{"formula": "SrCa8P", "sg": "P-3m1", "case": "wavelength: 532, thickness: 10", "xc": "DFT-PBEsol", "polarised reflectance contrast ΔR at 532 nm [points]": 6}